Al₃Sc (scandium trialuminide) (No. 221), random distribution of In on the Al sublattice, 33% of Al sites, equivalent to 25.0 per 100 total lattice sites
functional: r²SCAN on PBEsol geometries
rough share of the projected density of states at the Fermi level (on Sc): 55 %
rough share of the projected density of states at the Fermi level (on Al): 16 %
rough share of the projected density of states at the Fermi level (on In): 30 %

Cu₂Al₃ intermetallic (No. 164), vacancies created by randomly removing Al atoms, 10% of Al sites, equivalent to 6.0 per 100 total lattice sites
functional: r²SCAN on PBEsol geometries
rough share of the projected density of states at the Fermi level (on Al): 32 %
rough share of the projected density of states at the Fermi level (on Cu): 68 %

W (tungsten) (No. 229), random distribution of Mg on the W sublattice, N_defects/N_sites = 12.0/100
functional: r²SCAN on PBEsol geometries
rough share of the projected density of states at the Fermi level (on W): 99 %
rough share of the projected density of states at the Fermi level (on Mg): 1 %

CuAl₂ (copper dialuminide) (No. 140), random distribution of Zr on the Al sublattice, 9% of Al sites, equivalent to 6.2 per 100 total lattice sites
functional: r²SCAN on PBEsol geometries
remark: many defects may have changed form on relaxing; not fully relaxed
rough share of the projected density of states at the Fermi level (on Cu): 45 %
rough share of the projected density of states at the Fermi level (on Al): 30 %
rough share of the projected density of states at the Fermi level (on Zr): 25 %

LuSi (lutetium monosilicide) (No. 63), random distribution of Si on the Lu sublattice, 12% of Lu sites, equivalent to 6.2 per 100 total lattice sites
functional: r²SCAN on PBEsol geometries
remark: many defects may have changed form on relaxing
rough share of the projected density of states at the Fermi level (on Lu): 80 %
rough share of the projected density of states at the Fermi level (on Si): 20 %

Cu (copper) (No. 225), random distribution of Ni on the Cu sublattice, N_defects/N_sites = 5.8/100
functional: r²SCAN on PBEsol geometries
rough share of the projected density of states at the Fermi level (on Cu): 81 %
rough share of the projected density of states at the Fermi level (on Ni): 19 %

NiAl (nickel monoaluminide) (No. 221), random distribution of Si on the Al sublattice, 24% of Al sites, equivalent to 11.8 per 100 total lattice sites
functional: r²SCAN on PBEsol geometries
rough share of the projected density of states at the Fermi level (on Ni): 89 %
rough share of the projected density of states at the Fermi level (on Al): 7 %
rough share of the projected density of states at the Fermi level (on Si): 4 %

TiN (titanium nitride) (No. 225), random distribution of Mo on the Ti sublattice, 24% of Ti sites, equivalent to 12.0 per 100 total lattice sites
functional: r²SCAN on PBEsol geometries
rough share of the projected density of states at the Fermi level (on Ti): 66 %
rough share of the projected density of states at the Fermi level (on N): 11 %
rough share of the projected density of states at the Fermi level (on Mo): 23 %

Ru (ruthenium) (No. 194), random distribution of Mg on the Ru sublattice, N_defects/N_sites = 12.0/100
functional: r²SCAN on PBEsol geometries
rough share of the projected density of states at the Fermi level (on Ru): 100 %
rough share of the projected density of states at the Fermi level (on Mg): 0.0 %

AuAl₂ (purple plague) (No. 225), disorder due to antisite defects, degree of long-range order η = 0.00, 1 for perfect order, 0 for a random alloy
functional: r²SCAN on PBEsol geometries
remark: the lattice partly rebuilt itself on relaxing; a cell changed shape, which a film might not allow; not fully relaxed
rough share of the projected density of states at the Fermi level (on Al): 42 %
rough share of the projected density of states at the Fermi level (on Au): 58 %

PtAl₂ (platinum dialuminide) (No. 225), vacancies created by randomly removing Pt atoms, 17% of Pt sites, equivalent to 5.8 per 100 total lattice sites
functional: r²SCAN on PBEsol geometries
rough share of the projected density of states at the Fermi level (on Al): 34 %
rough share of the projected density of states at the Fermi level (on Pt): 66 %

NiSi (Pnma), randomly placed S atoms on Si sites, 6.2 per 100 lattice sites, or 12% of the Si sites
functional: r²SCAN on PBEsol geometries
rough share of the projected density of states at the Fermi level (on Ni): 79 %
rough share of the projected density of states at the Fermi level (on Si): 15 %
rough share of the projected density of states at the Fermi level (on S): 6 %